DFT results

compound; system; method; remark; stable charge across the gap of amorphous InGaZnO4 [e]
an O vacancy with added 2 F near the interface of amorphous HfO2 on amorphous InGaZnO4; 2.4 Å into the amorphous InGaZnO4 from interface 1; r²SCAN; "one site in one model; shallow levels aren't counted; includes a wider rearrangement of the stack"; 0.00
an O vacancy with added F near the interface of amorphous SiO2 on amorphous InGaZnO4; 6.4 Å into the amorphous InGaZnO4 from interface 1; r²SCAN; "one site in one model; shallow levels aren't counted"; 1
Cl-decorated O vacancy near the interface of amorphous Al₂O₃ on amorphous InGaZnO₄; 1.2 Å from interface 1 on the amorphous Al₂O₃ side; r²SCAN; "one site in one model; shallow levels aren't counted; includes a wider rearrangement of the stack"; 1